{"compound": "InAlSb2", "space_group": "No. 115", "system": "(001)-plane biaxial strain: +0.8%", "method": "r2SCAN", "lowest optical phonon at the zone centre (negative if imaginary) [cm⁻¹]": 40.16}
{"compound": "YSi2", "space_group": "No. 191", "system": "shear strain of +3.6% between the [0001] and [1-100] directions", "method": "SevenNet-0 (machine-learned potential)", "lowest optical phonon at the zone centre (negative if imaginary) [cm⁻¹]": -30.83}
{"compound": "Hf2GaGe3", "space_group": "R-3m", "method": "PET-OMAD-S (machine-learned potential)", "lowest optical phonon at the zone centre (negative if imaginary) [cm⁻¹]": -103.7}
{"compound": "Mg3BN3", "space_group": "No. 123", "system": "initially P4/mmm", "method": "PBEsol", "lowest optical phonon at the zone centre (negative if imaginary) [cm⁻¹]": 144.8, "mean lattice thermal conductivity at 300 K [W/(m K)]": 15.84, "lattice thermal conductivity across the c axis at 300 K [W/(m K)]": 18.28, "mean lattice thermal conductivity at 300 K with a single isotope of each element [W/(m K)]": 16.31}
{"compound": "HgSbAs", "space_group": "No. 156", "method": "PET-OMAD-S (machine-learned potential)", "lowest optical phonon at the zone centre (negative if imaginary) [cm⁻¹]": 68.45}
{"compound": "CaNi3B", "space_group": "No. 99", "method": "r2SCAN", "lowest optical phonon at the zone centre (negative if imaginary) [cm⁻¹]": 170.5}
{"compound": "ZnNbF6", "space_group": "P312", "method": "LDA", "lowest optical phonon at the zone centre (negative if imaginary) [cm⁻¹]": 103.8}
{"compound": "Zn2LaInSi", "space_group": "No. 107", "method": "PBEsol", "lowest optical phonon at the zone centre (negative if imaginary) [cm⁻¹]": 19.02}
{"compound": "SrNb2Si2C", "space_group": "P4/mmm", "method": "PBEsol", "lowest optical phonon at the zone centre (negative if imaginary) [cm⁻¹]": 130.8}
{"compound": "Re2CoSn3", "space_group": "Cmmm", "method": "PBEsol", "lowest optical phonon at the zone centre (negative if imaginary) [cm⁻¹]": -88.84}
{"compound": "TaRh3Zn2", "space_group": "No. 123", "method": "PBEsol", "lowest optical phonon at the zone centre (negative if imaginary) [cm⁻¹]": 90.77}
{"compound": "NaLuP2O6", "space_group": "No. 146", "method": "r2SCAN", "lowest optical phonon at the zone centre (negative if imaginary) [cm⁻¹]": 101.8, "mean electronic relative permittivity": 3.482, "long-wavelength refractive index (mean over directions)": 1.866}